DFT results

r2SCAN+rVV10 gives Hf<sub>5</sub>Fe<sub>4</sub>Pd(101) surface in P4/mmm, no. 123 (12.1 Å film) a vacuum work function of 4.03 eV.

PBEsol gives a (001)-oriented slab of Pd<sub>6</sub>NiAl<sub>2</sub> (about 12 Å thick ({110} on the underlying tetragonal axes)) a vacuum work function of 4.94 eV.

r2SCAN+rVV10 predicts that CoAg(10-10) surface in P-3m1, no. 164 (9.3 Å film) has a vacuum work function of 4.69 eV.

r2SCAN+D3(BJ)-ATM gives Pd<sub>3</sub>Ag<sub>4</sub>(100) surface in Immm, no. 71 (5.6 Å film) a vacuum work function of 4.54 eV.

HSE06 predicts that NaCl-type RuH(110) surface (8.4 Å film) has a vacuum work function of 4.16 eV.

r2SCAN predicts that Ta<sub>2</sub>CN(11-20) surface in P-6m2, no. 187 (4.5 Å film) has a vacuum work function of 4.26 eV.

HSE12+SOC gives La<sub>3</sub>Al<sub>3</sub>Si(010) surface in Imm2, no. 44 (11.0 Å film) a vacuum work function of 3.39 eV.

OFR2 predicts that the (100) surface of Ge2Si2C in Imm2 (7.1 Å film) (remark: doubtful: the cells may differ in a second way, such as a distortion that only some of them made, so their differences needn't come from the stated change) has a vacuum work function of 4.38 eV.

PBEsol gives a (10-10) film of CoPt (about 9 Å thick, with Ni for the outermost Pt) a vacuum work function of 5.20 eV.

rVV10 gives the (11-20) surface of CaAuSb in P63mc (9.3 Å film) a vacuum work function of 3.77 eV.

HISS predicts that a (010)-oriented slab of Nb<sub>3</sub>MoRu<sub>2</sub> (about 13 Å thick ({110} on the underlying cubic axes), with Ir for the outermost Ru) (remark: doubtful) has a vacuum work function of 4.70 eV.

r2SCAN gives a (110) film of Cr4Al (about 9 Å thick ({310} on the underlying cubic axes), with Mn for the outermost Cr) (remark: doubtful) a vacuum work function of 4.35 eV.